[r2SCAN+rVV10] indium-germanium-selenium glass (6 at.% In, 46 at.% Ge and 48 at.% Se) (remark: a learned potential made the glass): harmonic c_V at 100 K = 0.224 kJ/(kg K), harmonic c_V at 150 K = 0.267 kJ/(kg K), harmonic c_V at 200 K = 0.287 kJ/(kg K), harmonic c_V at 250 K = 0.298 kJ/(kg K), harmonic c_V at 300 K = 0.304 kJ/(kg K), harmonic c_V at 400 K = 0.310 kJ/(kg K)
[DFT-r2SCAN] non-crystalline zirconium-nickel (76 at.% Zr and 24 at.% Ni) (remark: a learned potential made the glass): harmonic c_V at 500 K = 0.294 kJ/(kg K), harmonic c_V at 600 K = 0.296 kJ/(kg K)
[r2SCAN+rVV10] Zr34La1.8O51.4N12.8 glass (remark: a learned potential made the glass): harmonic c_V at 100 K = 0.171 kJ/(kg K), harmonic c_V at 150 K = 0.268 kJ/(kg K), harmonic c_V at 200 K = 0.343 kJ/(kg K), harmonic c_V at 250 K = 0.398 kJ/(kg K), harmonic c_V at 300 K = 0.438 kJ/(kg K), harmonic c_V at 400 K = 0.487 kJ/(kg K)
[r2SCAN+rVV10] Si34.4Ba6.1O28.6N30.9 glass (remark: a learned potential made the glass): harmonic c_V at 500 K = 0.735 kJ/(kg K), harmonic c_V at 600 K = 0.783 kJ/(kg K)
[r2SCAN+rVV10] Hf17Si9La8.7O65.2 glass (remark: a learned potential made the glass): harmonic c_V at 500 K = 0.392 kJ/(kg K), harmonic c_V at 600 K = 0.407 kJ/(kg K)
[r2SCAN+rVV10] Al22Ba10.2Si6.5B2O59.3 glass (remark: a learned potential made the glass): harmonic c_V at 500 K = 0.664 kJ/(kg K), harmonic c_V at 600 K = 0.697 kJ/(kg K)
[r2SCAN+rVV10] Ga25.6In14.4O60 glass (remark: a learned potential made the glass): harmonic c_V at 100 K = 0.186 kJ/(kg K), harmonic c_V at 150 K = 0.274 kJ/(kg K), harmonic c_V at 200 K = 0.342 kJ/(kg K), harmonic c_V at 250 K = 0.393 kJ/(kg K), harmonic c_V at 300 K = 0.430 kJ/(kg K), harmonic c_V at 400 K = 0.479 kJ/(kg K)
[r2SCAN+rVV10] germanium-antimony-sulfur glass (30 at.% Ge, 21 at.% Sb and 49 at.% S) (remark: a learned potential made the glass): harmonic c_V at 500 K = 0.383 kJ/(kg K), harmonic c_V at 600 K = 0.387 kJ/(kg K)
[r2SCAN+rVV10] Hf21.5La10.4Ta2.8O65.4 glass (remark: a learned potential made the glass): harmonic c_V at 100 K = 0.130 kJ/(kg K), harmonic c_V at 150 K = 0.187 kJ/(kg K), harmonic c_V at 200 K = 0.231 kJ/(kg K), harmonic c_V at 250 K = 0.263 kJ/(kg K), harmonic c_V at 300 K = 0.286 kJ/(kg K), harmonic c_V at 400 K = 0.315 kJ/(kg K)
[r2SCAN+rVV10] germanium-silicon-selenium-sulfur glass (5 at.% Ge, 26 at.% Si, 56 at.% Se and 13 at.% S) (remark: a learned potential made the glass): harmonic c_V at 500 K = 0.401 kJ/(kg K), harmonic c_V at 600 K = 0.407 kJ/(kg K)
[r2SCAN+rVV10] Si23.3La12O64.7 glass (remark: a learned potential made the glass): harmonic c_V at 500 K = 0.613 kJ/(kg K), harmonic c_V at 600 K = 0.645 kJ/(kg K)
[r2SCAN+rVV10] Hf21.5Al9.2Si9.2O30.1N30.1 glass (remark: a learned potential made the glass): harmonic c_V at 500 K = 0.405 kJ/(kg K), harmonic c_V at 600 K = 0.423 kJ/(kg K)
[r2SCAN+rVV10] amorphous Al68Si32 oxynitride with 31% N (remark: a learned potential made the glass): harmonic c_V at 500 K = 0.995 kJ/(kg K), harmonic c_V at 600 K = 1.06 kJ/(kg K)
[r2SCAN+rVV10] SiN:H glass (66.6 at.% Si, 33.2 at.% N and 0.2 at.% H, ρ = 2.9 g/cm³) (remark: a learned potential made the glass): harmonic c_V at 500 K = 0.890 kJ/(kg K), harmonic c_V at 600 K = 0.936 kJ/(kg K)
[r2SCAN+rVV10] SiN0.351 glass (ρ = 2.586 g/cm³) (remark: a learned potential made the glass): harmonic c_V at 100 K = 0.244 kJ/(kg K), harmonic c_V at 150 K = 0.407 kJ/(kg K), harmonic c_V at 200 K = 0.539 kJ/(kg K), harmonic c_V at 250 K = 0.639 kJ/(kg K), harmonic c_V at 300 K = 0.715 kJ/(kg K), harmonic c_V at 400 K = 0.817 kJ/(kg K)
[DFT-r2SCAN] non-crystalline iron-cobalt-boron (39 at.% Fe, 34 at.% Co and 27 at.% B) (remark: a learned potential made the glass): harmonic c_V at 100 K = 0.224 kJ/(kg K), harmonic c_V at 150 K = 0.328 kJ/(kg K), harmonic c_V at 200 K = 0.395 kJ/(kg K), harmonic c_V at 250 K = 0.439 kJ/(kg K), harmonic c_V at 300 K = 0.469 kJ/(kg K), harmonic c_V at 400 K = 0.504 kJ/(kg K)
[r2SCAN+rVV10] Y14.7Zr13.6Hf7.5O64.2 glass (remark: a learned potential made the glass): harmonic c_V at 500 K = 0.459 kJ/(kg K), harmonic c_V at 600 K = 0.473 kJ/(kg K)
[r2SCAN+rVV10] germanium-selenium-sulfur glass (28 at.% Ge, 62 at.% Se and 10 at.% S) (remark: a learned potential made the glass): harmonic c_V at 100 K = 0.221 kJ/(kg K), harmonic c_V at 150 K = 0.270 kJ/(kg K), harmonic c_V at 200 K = 0.297 kJ/(kg K), harmonic c_V at 250 K = 0.312 kJ/(kg K), harmonic c_V at 300 K = 0.321 kJ/(kg K), harmonic c_V at 400 K = 0.330 kJ/(kg K)
[DFT-r2SCAN] non-crystalline molybdenum-boron (62 at.% Mo and 38 at.% B) (remark: a learned potential made the glass): harmonic c_V at 100 K = 0.152 kJ/(kg K), harmonic c_V at 150 K = 0.217 kJ/(kg K), harmonic c_V at 200 K = 0.262 kJ/(kg K), harmonic c_V at 250 K = 0.293 kJ/(kg K), harmonic c_V at 300 K = 0.315 kJ/(kg K), harmonic c_V at 400 K = 0.343 kJ/(kg K)
[r2SCAN+rVV10] Hf24.5Ba13.2O62.3 glass (remark: a learned potential made the glass): harmonic c_V at 500 K = 0.317 kJ/(kg K), harmonic c_V at 600 K = 0.325 kJ/(kg K)
[DFT-r2SCAN] tungsten-nitrogen glass (62 at.% W and 38 at.% N) (remark: a learned potential made the glass): harmonic c_V at 500 K = 0.192 kJ/(kg K), harmonic c_V at 600 K = 0.197 kJ/(kg K)
[r2SCAN+rVV10] Sn18.7Zn9.9In9.6O61.8 glass (remark: a learned potential made the glass): harmonic c_V at 100 K = 0.173 kJ/(kg K), harmonic c_V at 150 K = 0.251 kJ/(kg K), harmonic c_V at 200 K = 0.312 kJ/(kg K), harmonic c_V at 250 K = 0.357 kJ/(kg K), harmonic c_V at 300 K = 0.389 kJ/(kg K), harmonic c_V at 400 K = 0.430 kJ/(kg K)
[DFT-r2SCAN] non-crystalline zirconium-copper-phosphorus (68 at.% Zr, 14 at.% Cu and 18 at.% P) (remark: a learned potential made the glass): harmonic c_V at 100 K = 0.208 kJ/(kg K), harmonic c_V at 150 K = 0.259 kJ/(kg K), harmonic c_V at 200 K = 0.284 kJ/(kg K), harmonic c_V at 250 K = 0.298 kJ/(kg K), harmonic c_V at 300 K = 0.306 kJ/(kg K), harmonic c_V at 400 K = 0.314 kJ/(kg K)
[r2SCAN+rVV10] Ga14.8Sn14.8In7.4O63 glass (remark: a learned potential made the glass): harmonic c_V at 100 K = 0.170 kJ/(kg K), harmonic c_V at 150 K = 0.254 kJ/(kg K), harmonic c_V at 200 K = 0.319 kJ/(kg K), harmonic c_V at 250 K = 0.369 kJ/(kg K), harmonic c_V at 300 K = 0.405 kJ/(kg K), harmonic c_V at 400 K = 0.452 kJ/(kg K)
[DFT-r2SCAN] non-crystalline W7B3 (remark: a learned potential made the glass): harmonic c_V at 100 K = 0.0973 kJ/(kg K), harmonic c_V at 150 K = 0.123 kJ/(kg K), harmonic c_V at 200 K = 0.140 kJ/(kg K), harmonic c_V at 250 K = 0.152 kJ/(kg K), harmonic c_V at 300 K = 0.160 kJ/(kg K), harmonic c_V at 400 K = 0.171 kJ/(kg K)
[r2SCAN+rVV10] Al32.6Zr8.7O44.1N14.7 glass (remark: a learned potential made the glass): harmonic c_V at 500 K = 0.815 kJ/(kg K), harmonic c_V at 600 K = 0.855 kJ/(kg K)
[DFT-r2SCAN] non-crystalline iron-cobalt-tungsten-boron (50 at.% Fe, 31 at.% Co, 9 at.% W and 10 at.% B) (remark: a learned potential made the glass; some cells are partly ordered): harmonic c_V at 100 K = 0.196 kJ/(kg K), harmonic c_V at 150 K = 0.269 kJ/(kg K), harmonic c_V at 200 K = 0.309 kJ/(kg K), harmonic c_V at 250 K = 0.333 kJ/(kg K), harmonic c_V at 300 K = 0.348 kJ/(kg K), harmonic c_V at 400 K = 0.365 kJ/(kg K)
[r2SCAN+rVV10] amorphous Hf68Zr23Al9 oxide (remark: a learned potential made the glass): harmonic c_V at 500 K = 0.372 kJ/(kg K), harmonic c_V at 600 K = 0.385 kJ/(kg K)
[r2SCAN+rVV10] amorphous Sb24Se28Te28S20 (remark: a learned potential made the glass): harmonic c_V at 500 K = 0.263 kJ/(kg K), harmonic c_V at 600 K = 0.264 kJ/(kg K)
[r2SCAN+rVV10] Nb16.5Hf14.1O69.4 glass (remark: a learned potential made the glass): harmonic c_V at 100 K = 0.150 kJ/(kg K), harmonic c_V at 150 K = 0.224 kJ/(kg K), harmonic c_V at 200 K = 0.283 kJ/(kg K), harmonic c_V at 250 K = 0.327 kJ/(kg K), harmonic c_V at 300 K = 0.360 kJ/(kg K), harmonic c_V at 400 K = 0.403 kJ/(kg K)
[r2SCAN+rVV10] amorphous Si42Al23Zr23B12 oxynitride with 44% N (remark: a learned potential made the glass): harmonic c_V at 100 K = 0.194 kJ/(kg K), harmonic c_V at 150 K = 0.324 kJ/(kg K), harmonic c_V at 200 K = 0.437 kJ/(kg K), harmonic c_V at 250 K = 0.532 kJ/(kg K), harmonic c_V at 300 K = 0.610 kJ/(kg K), harmonic c_V at 400 K = 0.723 kJ/(kg K)
[r2SCAN+rVV10] amorphous Al57Si36P7 oxide (remark: a learned potential made the glass): harmonic c_V at 100 K = 0.254 kJ/(kg K), harmonic c_V at 150 K = 0.414 kJ/(kg K), harmonic c_V at 200 K = 0.552 kJ/(kg K), harmonic c_V at 250 K = 0.667 kJ/(kg K), harmonic c_V at 300 K = 0.761 kJ/(kg K), harmonic c_V at 400 K = 0.899 kJ/(kg K)